Computed values

Ni at the Σ9 (114)[1-10] symmetric tilt grain boundary in bcc Mo, one solute atom per 0.84 nm² by DFT (r2SCAN) (remark: not checked against measurements) => E_seg^FS (substitutional site in bulk Mo → as-cleaved surface site, negative = bound) -1.50 eV
interfacial Zr at coincident Mo(001)/TiN(001), 0.79 nm² of interface per solute atom, surface cell ratio 8:9, relative rotation 45°, residual TiN strain -0.7% / -0.7% by DFT (r2SCAN) (remark: not checked against measurements; an idealized interface, with no sites tried inside the TiN) => solute segregation energy to the free Mo fracture surface relative to a substitutional site in bulk Mo (negative if bound) -1.36 eV